Computed values

Within rev-vdW-DF2, the reaction Hf(CH3)* → Hf* + CH3* on Hf/N-terminated HfN(100) is found to have a breaking Hf-C bond distance at the TS of 3.83 angstrom, a transition-state imaginary-mode wavenumber with immobile slab atoms, sign dropped of 155 1/cm, a q_Bader(ads) at the TS of -0.39 e and a ZPVE correction to the forward barrier height of -0.01 eV.